First-principles data

tetragonal Al8Cu4Ce in I4/mmm, no. 139; r²SCAN+rVV10; calculated density: 5.14 g/cc; energy relative to the most stable decomposition products: -10 meV per atom; cohesive energy: 4.24 eV/atom; Fermi-level density of states: 0.30 per eV per atom
Ca$_2$(O$_2$)F$_2$ in Cmce; r2SCAN; calculated density: 3.34 g/cc; energy relative to the most stable decomposition products: 132 meV per atom; cohesive energy: 5.01 eV/atom
Hf$_2$Se (dihafnium selenide) in P6$_3$/mmc; r2SCAN; calculated density: 11.56 g/cc; energy relative to the most stable decomposition products: -43 meV per atom; cohesive energy: 6.02 eV/atom; Fermi-level density of states: 0.35 per eV per atom
Ti$_4$CN$_2$ in Cmcm; r2SCAN; calculated density: 5.19 g/cc; energy relative to the most stable decomposition products: 94 meV per atom; cohesive energy: 6.56 eV/atom; Fermi-level density of states: 0.27 per eV per atom
CsBa$_2$Cr$_2$F$_{11}$ (cesium barium chromium fluoride) in I4/mmm; r²SCAN+U; calculated density: 4.34 g/cc; energy relative to the most stable decomposition products: -5 meV per atom
Ba$_3$Al$_2$Ge$_3$ (barium aluminum germanide) in Pnma; r2SCAN; calculated density: 4.80 g/cc; energy relative to the most stable decomposition products: 76 meV per atom; cohesive energy: 3.65 eV/atom; Fermi-level density of states: 0.15 per eV per atom
NdBi$_2$O$_4$I in P4/mmm; r2SCAN; calculated density: 8.11 g/cc; energy relative to the most stable decomposition products: -72 meV per atom
HgCd3Te4 in P-4m2; r²SCAN+rVV10; calculated density: 6.28 g/cc; energy relative to the most stable decomposition products: 3 meV per atom; cohesive energy: 2.27 eV/atom
Mg16Zr32BN15 in R-3m, no spin; r2SCAN; calculated density: 5.04 g/cc; cohesive energy: 5.43 eV/atom; Fermi-level density of states: 0.622 per eV per atom
PrRhAl in Pnma; r2SCAN; calculated density: 7.26 g/cc; energy relative to the most stable decomposition products: -24 meV per atom; Fermi-level density of states: 0.62 per eV per atom
Tl2Pt5S6 in P21/c; r2SCAN; calculated density: 9.58 g/cc; energy relative to the most stable decomposition products: -25 meV per atom; cohesive energy: 4.41 eV/atom
Si$_{53}$Sb in F$\bar{4}$3m; HSE06; calculated density: 2.44 g/cc; energy relative to the most stable decomposition products: 23 meV per atom
Zr2AuBe2 in P4/mbm; r2SCAN; calculated density: 8.43 g/cc; energy relative to the most stable decomposition products: -61 meV per atom; cohesive energy: 4.93 eV/atom; Fermi-level density of states: 0.50 per eV per atom
Sc$_7$Ag$_2$Te$_2$ (scandium silver telluride) in Imm2; r²SCAN+rVV10; calculated density: 5.14 g/cc; energy relative to the most stable decomposition products: 37 meV per atom; cohesive energy: 4.29 eV/atom; Fermi-level density of states: 0.76 per eV per atom
Nb$_2$Cr$_4$Si$_5$ (niobium chromium silicide) in Ibam; r2SCAN; calculated density: 6.15 g/cc; energy relative to the most stable decomposition products: -14 meV per atom; cohesive energy: 4.97 eV/atom; Fermi-level density of states: 0.53 per eV per atom
Cs2ZnZrSe4 in Fddd; r2SCAN; calculated density: 4.17 g/cc; energy relative to the most stable decomposition products: 25 meV per atom; cohesive energy: 3.75 eV/atom
Tb$_2$Os$_2$Ge$_2$B in C2/m; PBEsol; calculated density: 11.51 g/cc; energy relative to the most stable decomposition products: -22 meV per atom; Fermi-level density of states: 0.43 per eV per atom
ScCo$_2$Ni$_2$InSn$_2$ in P$\bar{4}$m2; r2SCAN; calculated density: 8.56 g/cc; energy relative to the most stable decomposition products: 161 meV per atom; cohesive energy: 4.12 eV/atom; Fermi-level density of states: 0.51 per eV per atom
BeCdGe$_2$As$_4$ in I$\bar{4}$; r2SCAN; calculated density: 5.24 g/cc; energy relative to the most stable decomposition products: 39 meV per atom; cohesive energy: 3.17 eV/atom
Li2CdSiS4 in Pmn21; r2SCAN; calculated density: 2.84 g/cc; energy relative to the most stable decomposition products: -31 meV per atom; cohesive energy: 3.73 eV/atom [experiment: density = 2.88 g/cm³ (orthorhombic, X-ray density)]
NbAl$_{31}$Sb$_8$As$_{24}$ in R3m; r²SCAN+rVV10; calculated density: 3.94 g/cc; energy relative to the most stable decomposition products: 70 meV per atom; cohesive energy: 3.87 eV/atom
Li-Mg-Ag compound LiMgAg$_3$ in P4/mmm; r2SCAN; calculated density: 6.96 g/cc; energy relative to the most stable decomposition products: 27 meV per atom; cohesive energy: 2.52 eV/atom; Fermi-level density of states: 0.30 per eV per atom
Sr$_8$Cu$_7$MgF$_{32}$ (strontium copper magnesium fluoride) in Immm; r²SCAN+U; calculated density: 4.36 g/cc; energy relative to the most stable decomposition products: 14 meV per atom
Na$_6$MgZr$_3$Si$_2$O$_8$(PO$_4$)$_4$ in P1; r²SCAN+rVV10; calculated density: 3.23 g/cc; energy relative to the most stable decomposition products: 37 meV per atom; cohesive energy: 5.85 eV/atom
SrLa4Pt4 in I4/m; r2SCAN; calculated density: 8.53 g/cc; energy relative to the most stable decomposition products: 31 meV per atom; cohesive energy: 5.57 eV/atom; Fermi-level density of states: 0.65 per eV per atom
fcc iridium; r²SCAN+rVV10; calculated density: 22.67 g/cc; cohesive energy: 7.60 eV/atom; Fermi-level density of states: 0.859 per eV per atom [experiment: density = 22.56 g/cm³ (fcc, 293.15 K), cohesive energy = 665.3 kJ/mol (fcc, sublimation enthalpy at 298 K)]
BaPdZn in P63/mmc; LDA; calculated density: 7.00 g/cc; energy relative to the most stable decomposition products: 9 meV per atom; Fermi-level density of states: 0.49 per eV per atom
TiTaN (titanium tantalum nitride) in P$\bar{3}$m1; r2SCAN; calculated density: 10.47 g/cc; energy relative to the most stable decomposition products: 66 meV per atom; cohesive energy: 7.05 eV/atom; Fermi-level density of states: 0.31 per eV per atom
Sc$_3$CuAl$_3$Si$_2$ (scandium copper aluminum silicide) in P$\bar{6}$2m; r2SCAN; calculated density: 3.70 g/cc; energy relative to the most stable decomposition products: -25 meV per atom; cohesive energy: 4.67 eV/atom; Fermi-level density of states: 0.44 per eV per atom
monoclinic gallium(III) sulfide; r²SCAN+rVV10; calculated density: 3.65 g/cc; energy relative to the most stable decomposition products: -36 meV per atom; cohesive energy: 3.87 eV/atom [experiment: density = 3.7 g/cm³, cohesive energy = 3.92 eV per atom (heats of formation)]
CaY$_2$O$_4$ (calcium yttrium oxide) in Pnma; r2SCAN; calculated density: 4.85 g/cc; energy relative to the most stable decomposition products: 61 meV per atom; cohesive energy: 6.71 eV/atom
Y-Pd-Ga compound YPd$_2$Ga$_2$ in P4/nmm, non-spin-polarized; r2SCAN; calculated density: 7.99 g/cc; cohesive energy: 4.44 eV/atom; Fermi-level density of states: 0.616 per eV per atom